Simulation summary

compound & case & functional & remark & ∫(ρ↑ − ρ↓) dV over the atom's Voronoi cell [electrons] \\
\hline
4H-silicon carbide & nitrogen–oxygen defect pair (N_i–O_i), 4H polytype, charge +2, spin 1/2, about Cs symmetry, nucleus: Si with 1 N at 1.68 Å, 1 O at 1.74 Å and 2 C at 1.77 Å, 1.68 Å from the atom with the most spin & PBEsol on HSE06 geometries & - & 0.004 \\
diamond cubic silicon & gold at a substitutional site, charge +1, spin 1, about Cs symmetry, nucleus: Si with 4 Si at 2.35 to 2.36 Å, 5.91 Å from the atom with the most spin, mean of 3 alike & r²SCAN on HSE06 geometries & the ground state is unsure & 0.032 \\